Calculated properties

crystal	system	functional	remark	result
normal-density SiO₂ continuous random network generated by bond switching	one N2 molecule, energetically preferred site in one glass model, centered 3.13 Å from the nearest atom of the unperturbed network, closest approach N–O at 3.05 Å	r2SCAN on r2SCAN+rVV10 geometries	not checked against measurements; the glass is a bond-switching model	ΔE_sol (free gas → dissolved state, negative if exothermic) -0.06 eV
Cl on O's site in amorphous InGaZnO4 (cooled at 270 K/ps)	at an O site originally bonded to Ga at 1.84 Å, Zn at 2.05 Å, In at 2.14 Å, Zn at 2.18 Å	r2SCAN	a learned potential made the glass; not checked against measurements; one site in one model	ΔE for filling V_O with ½Cl₂ (q = 0 → +1, EF = E_CBM, negative if favorable) -1.84 eV; ΔE for filling V_O with ½Cl₂ (q = +2 → +1, EF = E_CBM, negative if favorable) -2.56 eV
surface reaction Ru(TMM)(CO)₃(ads) → Ru(CO)₃(ads) + TMM(ads) on Ru(0001)	tmm: trimethylenemethane	rev-vdW-DF2	this method puts whole depositions too far uphill	energy of reaction with all species adsorbed separately -1.14 eV
B out-diffusion at the Mo(110) surface	B coverage 1.8 nm⁻², lowest-energy subsurface site (depth ≤ 2.15 Å) → lowest-energy adsorption site	RPBE on rescaled rev-vdW-DF2 geometries	not checked against measurements	overall energy barrier without zero-point correction 0.43 eV